Simulation summary

compound & symmetry & case & method & remark & result \\
\hline
Cd2Sn2SbAs3 (100) surface & C2 & top layer half a plane of As, then CdSn & r2SCAN+rVV10 & - & specific surface energy 0.72 J/m^2 \\
2H-CuScO2 & - & C_O defect & r2SCAN with HSE06 band edges & further charges may be stable & zero-phonon line energy E_ZPL for capture of an electron by the defect with charge 0 1.92 eV; E_rel (e⁻ capture at q = 0) 0.56 eV; mean phonon energy Eph for capture of an electron by the 0 charge state 57 meV; lower bound on the Huang–Rhys factor S for electron capture in charge state 0 9.8; classical nonradiative multiphonon (NMP) barrier for electron capture in charge state 0 0.83 eV; photoluminescence peak energy for radiative recombination of a conduction-band electron with the defect in charge state 0 1.36 eV \\
monoclinic HfO2 & P21/c & N_O–Li_i pair & hybrid DFT (HSE06) & some electrons of N_O–Li_i(-2) may be the host's own & metastable (−1/−2) level relative to the valence band maximum 5.61 eV; metastable (−1/−2) level's depth below the conduction band minimum 0.08 eV \\
GaAlN2 & P3m1 & Al_i defect, under the most favorable growth conditions for the defect & r2SCAN with HSE06 band edges & further charges may be stable & defect formation energy with EF halfway between the VBM and CBM 6.68 eV \\
inverse spinel NiAl2O4 (001) surface & P4122 & top layer half a plane of Al, then NiAlO4, from the bulk band edges & hybrid DFT (HSE06) & - & VBM depth below vacuum 6.99 eV \\
InGaAlSb3 & Imm2 & Si_Al defect, under the most favorable growth conditions for the defect & r2SCAN+rVV10 with HSE06 band edges & - & defect formation energy with EF halfway between the VBM and CBM 0.82 eV \\
corundum (Al2O3) & - & C_Al–V_Al pair & DFT (r2SCAN) & C_Al–v_Al(-5) may not be converged; the host may rearrange around C_Al(-2); v_Al can rearrange into a lower defect & pair binding energy (positive means attraction) for (C_Al-V_Al)^{-5} from C_Al^{-2} + V_Al^{-3} -1.31 eV \\
cubic Y2O3 & - & N_O–H_i pair & PBE0 & - & pair binding energy (positive means attraction) for (N_O-H_i)^{+4} from N_O^{+3} + H_i^{+1} -0.64 eV; pair binding energy (positive means attraction) for (N_O-H_i)^{+3} from N_O^{+2} + H_i^{+1} -0.38 eV; pair binding energy (positive means attraction) for (N_O-H_i)^{0} from N_O^{-1} + H_i^{+1} 1.86 eV; pair binding energy (positive means attraction) for (N_O-H_i)^{-2} from N_O^{-1} + H_i^{-1} -0.24 eV \\
Mg6SeS5 & C2/m & (10-1) surface, ending in Mg6SeS5 over Mg6SeS5, from the bulk band edges & DFT (r2SCAN) & - & electron affinity (EA) 2.22 eV \\
wurtzite GaN & P63mc & Be_Ga defect & DD-RSH-CAM & - & emission bandwidth at room temperature for electron capture by a center of charge 0 0.66 eV \\
V6C2N (10-10) surface & P-31m & top layer half a plane of V2N, then V2C & DFT (r2SCAN) & - & mean in-plane tensile surface stress 0.5 N/m \\
Ba3Ta6Si4O26 & P-62m & V_O^{0} defect, Wyckoff 2d, x = 1/3, y = 2/3, z = 0.5, oxygen-rich growth & DFT (r2SCAN) & - & ΔEf 5.59 eV \\
CdAlAsSe & R3m & Al_Cd defect, under the most favorable growth conditions for the defect & r2SCAN+rVV10 with HSE06 band edges & - & defect formation energy with EF halfway between the VBM and CBM -0.10 eV \\
2H-GaS & - & V_S defect, under the most favorable growth conditions for the defect & r2SCAN+rVV10 with HSE06 band edges & - & formation energy E_f of the defect with charge +2 for a Fermi level at the top of the valence band 2.23 eV; formation energy E_f of the defect with charge +1 for a Fermi level at the top of the valence band 1.83 eV; formation energy E_f of the defect with charge 0 for a Fermi level at the top of the valence band 1.59 eV; formation energy E_f of the defect with charge -1 for a Fermi level at the top of the valence band 3.23 eV; formation energy E_f of the defect with charge -2 for a Fermi level at the top of the valence band 5.29 eV \\
C10H4O4Pb (101) surface & P-1 & top layer PbO, then PbH8C19O5, from the bulk band edges & r2SCAN+rVV10 & - & electron affinity (EA) 3.25 eV \\
B-type Sc2O3 (20-1) surface & C2/m & top layer O, then O and 2 Sc, from the bulk band edges & DFT (r2SCAN) & - & electron affinity (EA) 3.18 eV \\
Ta3SiC2 (0001) surface & P63/mmc & top layer half a plane of Si, then Ta & DFT (r2SCAN) & - & change in distance of the outermost Si atoms from the slab midplane on relaxation -0.04 Å \\
Sr3P4 & Fdd2 & S on P's site, site 16b at 0.09 0.17 0.99, in the growth that favours it most & r2SCAN+rVV10 with HSE06 band edges & - & defect formation energy with EF halfway between the VBM and CBM 1.19 eV \\
Tm6ReO12 & R-3 & (21-34) surface, ending in O (out of Tm6ReO12) over Tm6ReO11 (out of Tm6ReO12) and Tm6ReO12, from the bulk band edges & hybrid DFT (HSE06) & 4f levels left out & VBM depth below vacuum 5.06 eV \\
cubic In2O3 & - & Hf_In–Zr_In pair & hybrid DFT (HSE06) & - & total magnetization for charge state q = +2 0 μB \\
3R-AgFeO2 (01-15) surface & - & top layer half a plane of Ag, then O & r2SCAN+U & - & specific surface energy 1.11 J/m^2 \\
r-BS & R-3m & P_S defect, under the most favorable growth conditions for the defect & r2SCAN+rVV10 with HSE06 band edges & - & defect formation energy with EF halfway between the VBM and CBM 0.82 eV \\
Hf2ON2 & P1 & Hf_i defect & r2SCAN with HSE06 band edges & further charges may be stable & (+1/0) level relative to the valence band maximum 2.75 eV; (+1/0) level's depth below the conduction band minimum 0.41 eV; (0/−2) level relative to the valence band maximum 3.06 eV; (0/−2) level's depth below the conduction band minimum 0.10 eV; (−2/−3) level relative to the valence band maximum 3.10 eV; (−2/−3) level's depth below the conduction band minimum 0.06 eV \\
base-centered orthorhombic (BCO) TiNi & - & manganese dissolved at low concentration & DFT (r2SCAN) & it replaces Ti; with a chemical potential of -0.27 eV for the replaced atom & enthalpy of dissolution of the solute from its elemental form 0.39 eV \\